Calculated properties

Formula & Space group & Case & Functional & Remark & Surface energy [J/m²] \\
\hline
YScPd2 & Fm-3m & (110) surface & r2SCAN+rVV10 & - & 1.32 \\
Ra2CuO2I & R-3m & (10-17) surface & r2SCAN+rVV10 & - & 0.47 \\
ThRuTe & P4/nmm & (100) surface & r2SCAN+rVV10 & perhaps lowered by a distortion & 0.31 \\
ThGe2 & P6/mmm & (21-30) surface & r2SCAN+rVV10 & perhaps lowered by a distortion & 0.82 \\
GaAcO3(10-14) slab & R-3c & - & r2SCAN & - & 1.27 \\
Ta2Co & I4/mcm & (211) surface, no spin & r2SCAN & - & 2.83 \\
KRaAs(331) slab & F-43m & - & r2SCAN+rVV10 & may be polar & 0.45 \\
RaCuP & P63/mmc & (11-20) surface & r2SCAN+rVV10 & - & 0.77 \\
LaNiAl & P-62m & (10-10) surface, no spin & r2SCAN & - & 1.17 \\
PbMg2I6(11-22) slab & P-31m & - & r2SCAN+rVV10 & - & 0.23 \\
AcB4O6N(101) slab & Pmn21 & - & r2SCAN & - & 0.96 \\
Gd2ScC2I(0001) slab & P-3m1 & - & r2SCAN & - & 0.11 \\